First-principles data

compound  case  method  remark  IR intensity per cell from the dynamic dipole normal to the surface [km/mol]
OH-terminated amorphous InGaZnO4 (6.9 OH nm⁻²)  band of the antisymmetric deformation of CH3 bonded to Si (4 modes per cell) at the reacting site before the step O-H* + O-SiMe2(NMe2)* → (O)2SiMe2* + HNMe2 (earlier: SiMe2(NMe2)2 binds at O-H and loses NMe2 as HNMe2), cell covering 1.2 square nanometres  rev-vdW-DF2  not checked against measurements; one small patch, and a learned potential made the glass  0.6